MACE-MPA-0 (machine-learned potential) predicts that Ga5P2As3(100) (space group Imm2) (3.9 Å slab) has a surface energy σ of 0.57 J/m^2.
DFT-r2SCAN gives TaNbP2(010) (space group Imm2) (8.4 Å slab) a work function of 4.82 eV.
DFT-PBEsol predicts that alpha-Ga2O3(0001) (6.7 Å slab) has an average nearest-neighbor distance of 1.868 Å, an extent of the slab's atomic coordinates along the surface normal of 4.512 Å and a minimum nearest-neighbour distance of 1.783 Å.
DFT-r2SCAN gives the point defect In_Sn (site 1 of 5) in SnGe (space group Imm2) (20% In doping) (remark: doubtful) an electronic DOS in a window of about ±0.4 eV centered on the Fermi energy of 0.186 states/eV per atom.
DFT-PBEsol predicts that the point defect Mg_In in In2GaAlO6 (space group P-6m2) (25% Mg doping) has a cell spin magnetic moment of 0.994 Bohr magnetons and a largest local spin magnetic moment μ_spin of 0.290 Bohr magnetons.
PET-OMAD-S (machine-learned potential) gives WMoN2 (space group P6_3/mmc) an elastic stiffness c44 of 239.4 GPa and a Hill-averaged Poisson ratio of 0.257.
PBE0@PBE predicts that HfO2 (space group Pca2_1) has a theoretical largest energy gap near the Fermi level of 6.985 eV and a theoretical energy separation between the highest filled and lowest empty states of 6.985 eV. In the lab, HfO2 (phase not stated) shows a band gap of 6.0 eV.
DFT (LDA) predicts that the neutral point defect Se_i in Sn2GeSeTe2 (space group P3m1) (24-atom supercell, referenced to the pure elements) has a defect formation enthalpy ΔHf of 1.76 eV.
HSE06@PBE predicts that a 2D slab of MoO2Br2 (space group Cc) (layer count 1) has a theoretical min. direct gap of 2.440 eV.
PET-OMat-S+D3(BJ) (machine-learned potential) gives Al4SbAs2P (space group P-42m) a bulk modulus B0 of 71 GPa.
DFT-r2SCAN gives the (10-10) surface of PtAu (space group R-3m) (4.9 Å film) an electronic DOS in a window of about ±0.2 eV centered on the Fermi energy of 0.891 states/eV per atom.
DFT-r2SCAN gives the point defect La_Ca in novgorodovaite (CaCH2O3Cl) (sublattice concentration 1/4) (remark: doubtful) a substitutional energy of -0.19 eV.